Computed values

Task: estimate the ωB97M-V//ωB97X-D3(BJ) result for the product complex of the gas-phase reaction HfCp2Cl2 + cyclo[NHSiH2NHSiH2] → Hf(cyclo[NSiH2NHSiH2])Cp2Cl + HCl (singlet; second reactant: a molecular model of a silazane ring of two Si; surface modeled: silicon nitride) (remark: not checked against measurements; a structure keeps a stray imaginary mode).
Answer: enthalpy at 298 K relative to the separated reactants 32.8 kJ/mol

Task: estimate the r2SCAN+rVV10 on rescaled rev-vdW-DF2 geometries result for a single Sn_Si defect 2.5 Å beneath the Si-terminated t-WSi2(112) surface (remark: the same calculation in rev-vdW-DF2 missed its lab check on pure metals).
Answer: substitution energy (Sn taken from solid α-Sn, Si returned to solid Si) 2.44 eV and segregation energy (from the like site 4.4 Å deep, negative if this site is favored) 0.33 eV

Task: estimate the ωB97M-V//r2SCAN+rVV10 result for the reaction NH3(g) → NH2* + H* (dissociative adsorption) at neighbouring atoms of two dimers in one row (bare Si and bare Si) on 2×1-reconstructed Si(001), otherwise H-terminated (2.36 nm² simulation cell) (remark: r2SCAN+rVV10 missed its lab check on barriers).
Answer: activation barrier (from the adsorbed state) 0.62 eV, transition-state energy (relative to the separated reactants) -1.03 eV and reverse barrier 1.86 eV

Task: estimate the ωB97M-V//ωB97X-D3(BJ) result for the gas-phase dissociative ionization e⁻ + Mo(NtBu)2(NH2) → Mo(NtBu)(NH2)⁺ + NtBu + 2 e⁻ (remark: not checked against measurements).
Answer: thermochemical threshold energy at 0 K 11.23 eV

Q: What does HISS give for amorphous gallium zinc oxide (Ga:Zn = 1:2 in atomic ratio) with interstitial hydrogen (averaged over sites, Fermi level at E_C, chemical potential from ½H2) (remark: a learned potential made the glass; not checked against measurements)?
A: The formation energy (charge +1) is 0.00 eV and the formation energy (charge -1, counting only the hydride at -1) is 0.21 eV.

Q: What does hybrid DFT (HSE06) give for interstitial F in amorphous InGaZnO4 of low density (5.53 g/cm³) (mean over sites, Fermi level at the conduction band minimum, against ½F2) (remark: a learned potential made the glass; not checked against measurements)?
A: The formation energy (charge -1) is -3.38 eV.

Task: estimate the RPBE on rescaled PBEsol geometries result for the step (edge ∥ [011]) on the (100) surface (Al termination) of RuAl (space group Pm-3m) (unreconstructed, one layer high, from the vicinal (3 -1 1) surface with terraces 6.3 Å wide, second lowest-energy edge termination in PBEsol at midway chemical potentials, whose least coordinated atom is Al with 4 neighbours, with 1 more Al atom per period than the crystal and its terraces would have) (remark: such dipoles came out smaller than the few measured ones).
Answer: step dipole moment per period (positive if it lowers the work function) -0.605 D

Q: What does r2SCAN ΔSCF on r2SCAN+rVV10 geometries give for a surface Ru atom (bonded to 9 Ru, and to Cl of the adsorbate; 1.2 Å below the adsorbate-free surface's top heavy atom) beside intact adsorbed Si(nPr)Cl3 on Ru(0001), with a quarter layer of O in hcp hollows (2×2) (coverage 0.99 per nm²) (remark: its lab check passed, but had no case like this; at best metastable, as a reacted form is lower)?
A: The core-level Ru 3d5/2 binding energy (from the Fermi level, calibrated to one measured line) is 279.58 eV, the core-level Ru 3d5/2 binding-energy shift (relative to the substrate's own line) is -0.41 eV, the initial-state part of the Ru 3d5/2 shift (relative to the substrate's own line) is -0.38 eV and the final-state (screening) part of the Ru 3d5/2 shift (relative to the substrate's own line) is -0.03 eV.

Task: estimate the DFT (PBEsol) result for planar-constrained hexagonal h-GaN with 4.17% of the cations replaced by Mg and 4.17% by Ti (relaxed lattice parameters and positions (zero stress), one Ga44Mg2Ti2N48 SQS, no configurational averaging) (remark: not checked against measurements).
Answer: lattice constant a 3.323 Å and lattice constant c 4.678 Å

Task: estimate the r2SCAN+rVV10//rev-vdW-DF2 result for the elementary step *CNH2 → *CNH + *H over Sc/Si-terminated ScSi(010) (lattice parameters ordered c < a < b) (remark: the same calculation in rev-vdW-DF2 missed its lab check; the program warned about an electronic state).
Answer: activation barrier from the adsorbed reactant 0.96 eV

Q: What does r2SCAN+rVV10 give for the reaction S-H* + HfCl4 → S-HfCl3* + HCl (first ligand exchange) on zinc-blende ZnS(110), with one H2S for each top Zn, a third of them split into SH and H (1.22 nm² cell) (remark: not checked against measurements)?
A: The adsorption energy before reaction (negative if bound) is -1.07 eV, the reaction energy (from the separated reactants to the separated products) is -0.09 eV, the reaction energy (from the separated reactants to the separated products, at the best site found) is -0.45 eV, the reaction energy (from the separated reactants to the adsorbed products, before desorption) is -0.35 eV and the desorption energy of the gaseous product is 0.26 eV.

Task: estimate the ωB97M-V//ωB97X-D3(BJ) result for the gas-phase dissociative electron attachment e⁻ + SiMe2(NHMe) → SiMe2 + NHMe⁻ (remark: not checked against measurements).
Answer: thermochemical threshold energy at 0 K 2.64 eV

Task: estimate the DFT (r2SCAN) result for a freestanding 1.42 nm (100) film of Mo (space group Im-3m) (number of atomic layers: 9, T: 300 K, transport axis: [001]) (remark: not checked against measurements).
Answer: ballistic conductance per width (Fermi level shifted by -0.2 eV) 15.4 G₀/nm, ballistic conductance per width (Fermi level shifted by -0.1 eV) 16.0 G₀/nm, ballistic conductance per width (Fermi level shifted by +0.1 eV) 18.3 G₀/nm and ballistic conductance per width (Fermi level shifted by +0.2 eV) 17.6 G₀/nm

Task: estimate the HSE06 on r2SCAN+rVV10 geometries result for a free-standing (110) slab of tetragonal (P42/nmc) HfO2 with 6 cation layers (indices based on a 3.6 × 3.6 × 5.2 Å unit cell, -3% in-plane biaxial strain, no adsorbates) (remark: not checked against measurements; it may have no barrier to the lower form; only metastable; the k-mesh can miss a band edge).
Answer: electron affinity (from the bulk band edge, mean of both faces) 3.17 eV

Q: What does ωB97M-V/SMD//B3LYP-D4 give for the aqueous cleavage of the Si-N bond of Si(NH2)3-NHSi(OH)3 (a cluster model of silicon nitride) by water (3 further explicit waters, in pure water, associative path) (remark: this method missed its lab check)?
A: The electronic energy of the reactant complex relative to the separated reactants is -48.0 kJ/mol, the electronic energy of the first transition state relative to the separated reactants (Si-O forms and H transfer) is -10.2 kJ/mol, the electronic energy of the first intermediate relative to the separated reactants (adduct) is -71.7 kJ/mol, the electronic energy of the second transition state relative to the separated reactants (H transfer) is -22.5 kJ/mol, the electronic energy of the second intermediate relative to the separated reactants (adduct) is -73.6 kJ/mol and the electronic energy of the third transition state relative to the separated reactants (H transfer) is -50.2 kJ/mol.

Q: What does DD-PBE0 on HSE06 geometries give for C on Si's site next to a vacancy of N in β-Si3N4 (space group P63/m) (charge 0, spin 1/2, on the N site with 3 Si at a mean 1.73 Å, about Cs symmetry, nucleus: N with 1 C at 1.46 Å and 2 Si at 1.76 to 1.78 Å, 1.46 Å from the atom with the most spin, mean of 2 alike)?
A: The isotropic ¹⁴N hyperfine coupling a is -0.29 MHz, the axial ¹⁴N hyperfine coupling b (A∥ = a + 2b) is 2.91 MHz and the net spin on the atom (in its Voronoi cell) is 0.053 electrons.